Computed values

[RPBE at r2SCAN's lattice] monoclinic Ga₂O₃, H-Zr pair (Hᵢ–Zr(Ga)), charge 0, at a 6-fold site of Ga, Cs symmetry, local vibrational mode: the 2nd highest of 3: harmonic wavenumber for a supercell of 80 lattice sites with single-k-point sampling = 1313 cm-1
[TASK on r2SCAN geometries] β polymorph of Ga₂O₃ (C2/m) with 6.3×10²⁰ selenium atoms per cm³ in place of 1.11% of its oxygen atoms, neutral dopants repeated periodically, site with 3 Ga neighbors of which 1 tetrahedral, r2SCAN lattice constants of the undoped host, SOC neglected (remark: not checked against measurements): number of free charge carriers in the host bands per impurity atom = 0.00
[DFT (PBEsol)] OH/H-terminated Ge(100)-(2×1) (one of each per dimer, all OH on the same side of the dimer row), band of the C-C stretch of CH3 bonded to C (mixed with the N-C stretch of CH3 bonded to N; the highest in wavenumber of 3 such; one mode per cell) at the reacting site after the step O-H* + Hf(NEtMe)4 → O-Hf(NEtMe)3* + HNEtMe, simulation cell of 1.3 nm² (remark: the product may have lower forms): harmonic vibrational frequency = 1030 cm-1
[r2SCAN meta-GGA] one argon atom introduced into the amorphous Ti₃₇Al₂₇C₃₆ structure, in one cell, at the highest saddle of the easiest endless path, with nearby atoms Al 2.55, Al 2.60, Al 2.65, Al 2.85, Al 3.07, Al 3.11, Al 3.22, Ti 3.45, Ti 3.56 Å away, without zero-point energy (remark: not checked against measurements; for H in metallic glasses such barriers are mostly above the measured ones; a learned potential made the glass): activation energy of permeability per atom relative to Ar gas = 6.66 eV
[r2SCAN on HSE06 geometries] 4H-CSi, Ti-Ga pair (TiSi–GaSi), 4H polytype, charge 0, spin 1/2, on the hexagonal site of Si and the quasi-cubic site of Si, about Cs symmetry, nucleus: C with 4 Si at 1.87 to 1.89 Å, 2.99 Å from the atom with the most spin, mean of 2 alike (remark: probably depends on the cell's size; in a test radical the isotropic part was over 25% off the all-electron value): A_iso(¹³C) = 3.91 MHz, dipolar part of the ¹³C hyperfine interaction, (A∥ − A_iso)/2 = 2.87 MHz
[HSE06 hybrid DFT] an O vacancy with added Cl near the interface of SiO2 on Si3N4, 0.2 Å into the amorphous Si3N4 from interface 1 (remark: one site in one model): total spin magnetic moment (q = +1) = 0.00 μ_B, Cl–Si bond length, the shortest bond of the Cl atom, in charge state +1 = 2.178 Å, IAO charge of the Cl atom, charge state +1 = -0.10 e
[HSE06-D3(BJ)//r2SCAN+rVV10] α-cristobalite SiO₂(101) with a single-silanol density of 4.9 nm⁻², reaction Sn-O-H* + SiH3(NiPr2) → Sn-O-SiH3* + HNiPr2 (next cycle's ligand exchange; following O-H* + SnCl4 → O-SnCl3* + HCl and then O-SnCl3* + H2O → O-SnCl2(OH)* + HCl and then O-SnCl2(OH)* + H2O → O-SnCl(OH)2* + HCl and then O-SnCl(OH)2* + H2O → O-Sn(OH)3* + HCl; the grafted Sn is bonded to one O and one OH of the surface), simulation cell of area 1.63 nm² (remark: not checked against measurements; other bonds change too; the starting surface has a lower form): reaction energy after byproduct desorption, relative to the separated reactants = -1.10 eV, ΔE (separated reactants → adsorbed products, before desorption) = -1.96 eV, desorption energy of the gas-phase product = 0.86 eV
[r2SCAN with HSE06 band edges] AlGa₃P₄ [P4̄3m, No. 215], B-for-Al substitution (BAl), chemically ordered alloy, growth conditions giving the lowest formation energy, Δμ(B) = -0.26 eV, Δμ(Al) = -0.79 eV with respect to elemental B and Al (remark: not checked against measurements): E_form at the VBM (q = 0) = 1.22 eV, formation energy for EF in the middle of the band gap = 1.22 eV
[HISS] Sn on Ga's site with added H near the interface of amorphous Al2O3 on β-Ga2O3(-201), 2.3 Å from interface 1 on the β-Ga₂O₃ side (remark: one site in one model; shallow levels aren't counted; its depth differs with its charge): stable charge across the gap of β-Ga2O3 = 2 e
[PBEsol on HSE06 geometries] MgO, H-B pair (Hᵢ–B(Mg)), charge +1, spin 1/2, about Cs symmetry, nucleus: O with 1 B at 1.51 Å and 5 Mg at 2.10 to 2.38 Å, 1.51 Å from the atom with the most spin, mean of 2 alike (remark: this charge is never the stable one): isotropic part of the ¹⁷O hyperfine tensor = -41.0 MHz, A_dip(¹⁷O) (A∥ = A_iso + 2A_dip) = -8.99 MHz, eQV_zz/h at the ¹⁷O nucleus = -4.15 MHz, Voronoi spin population of the atom = 0.056 electrons
[LC-ωPBE-D3(BJ)/SMD//B3LYP-D4] cleavage of the Si-C bond of SiF₃-CH₂OH by water in aqueous solution, with SiF₃-CH₂OH as a cluster model of a low-k film as made or after a plasma, 3 additional explicit water molecules, pure water, associative pathway, not the lowest one found (remark: this method missed its lab check): overall free-energy barrier ΔG‡ (25 °C, largest climb from the reactants or any earlier minimum) = 130.4 kJ mol⁻¹
[ωB97X-D3(BJ)] gaseous SiCl3(iPr-amd)⁻, doublet, anion of: trichloro(N,N'-diisopropylacetamidinato)silane: Hirshfeld charge q(Si) = 0.35 e, least positive Hirshfeld partial charge among the chlorine atoms = -0.26 e, maximum Hirshfeld partial charge among the Cl atoms = -0.22 e, Hirshfeld charge on the N,N'-diisopropylacetamidinato ligand = -0.62 e, Hirshfeld spin population on the Si atom = 0.06, Hirshfeld spin population ρ_spin of each Cl = 0.01
[r2SCAN meta-GGA] amorphous multicomponent oxide with In, Ga and Zn cations in a mole ratio of 3:1:2, Ga atom (bonded to 5 O; 2.95 Å from the defect) at interstitial H (charge +1; as a hydroxyl; nearest metals Zn at 2.5 Å, In at 2.5 Å, In at 2.8 Å, In at 2.9 Å and Ga at 2.9 Å) (remark: such values missed their lab check; a learned potential made the glass): ⁷¹Ga NMR quadrupolar coupling parameter C_Q = -8.0 MHz, EFG asymmetry parameter η = 0.64
[vdW-DF2] N₂/Pt(111), clean surface, adsorbed as the whole molecule, 0.94 per square nanometre: shortest adsorbate–surface N–Pt distance = 2.07 Å
[r2SCAN+rVV10] monoclinic (P21/c) HfO2 with Ba on 3.12% of the cation sites and Nb on 6.25% of the cation sites, stress-free, one quasi-random Hf29Nb2BaO64 cell (remark: not checked against measurements): total energy relative to the ferroelectric orthorhombic phase (Pca21) = -35.3 meV per formula unit
[PBEsol ΔSCF on r2SCAN geometries] SeZn, interstitial Se (Seᵢ), charge 0, atom: Se with 1 Se at 2.33 Å and 2 Zn at 2.37 to 2.47 Å, part of the defect (remark: such values missed their lab check, which had only other elements): Se 3d BE shift vs. pristine crystal = -0.27 eV